When isolated scandium adatom on an unsupported 2H-MoTe2 monolayer is calculated with HSE06 (remark: the same atoms are lower as another defect; such sites, shapes and spins missed their lab check), the out-of-plane height of Sc above the monolayer's outer atomic plane in the -1 charge state is 1.89 Å and the net Bader charge of Sc in the -1 charge state is 0.89 e.